crystal & space group & case & theory & remark & specific surface energy [J/m2] \\
\hline
Ca$_3$RuO (100) surface & Pm$\bar{3}$m & - & r²SCAN & - & 0.78 \\
La$_4$Sc$_4$PS$_{10}$Cl (001) surface & P1 & - & r²SCAN & may be polar & 0.71 \\
BaLaSiO$_3$N (010) surface & Pnma & - & r²SCAN & - & 1.00 \\
Heusler Ir$_2$MnAl (110) surface & - & - & r²SCAN & - & 2.25 \\
CoNi$_3$Si$_8$ (221) surface & Pm$\bar{3}$m & NM calculation & r²SCAN & - & 1.49 \\
Ba$_4$HfTi$_3$O$_{12}$ (310) surface & I4mm & - & r²SCAN & - & 1.19 \\
ReCo$_3$Ge$_5$Te$_3$ (10$\bar{1}$) surface & Pc & NM calculation & r²SCAN & may be polar & 0.92 \\
Bi$_{12}$Se$_{19}$ (0001) surface & R$\bar{3}$m & - & r2SCAN+rVV10 & - & 0.15 \\
GaHf$_3$N$_2$ (10$\bar{1}$2) surface & P6$_3$/mmc & - & r²SCAN & - & 1.95 \\
1T-VS$_2$ (0001) surface & P$\bar{3}$m1 & - & r2SCAN+D4 & - & 0.17 \\
InGaN$_2$ (101) surface & P$\bar{4}$m2 & - & r²SCAN & may be polar & 1.90 \\
D88 Ti$_5$Si$_3$ (11$\bar{2}$2) surface & - & - & r²SCAN & - & 2.17 \\
YGe$_3$ (021) surface & Cmcm & - & LDA & - & 1.09 \\
MoNiPd (021) surface & Pmmn & NM calculation & r²SCAN & - & 2.34 \\
YZr$_2$TaSnC$_3$ (10$\bar{1}$0) surface & P6$_3$mc & - & r²SCAN & - & 1.73 \\
CuHgSeBr (012) surface & Pmma & - & r2SCAN+rVV10 & - & 0.35 \\